{"compound": "TiNbN2", "space_group": "No. 187", "method": "DFT-PBE", "V/N [Å³ per atom]": 10.4}
{"compound": "cubic gallium antimonide", "system": "+1.5% [111] uniaxial strain", "method": "PET-MAD-S 1.6 (machine-learned potential)", "V/N [Å³ per atom]": 29.2}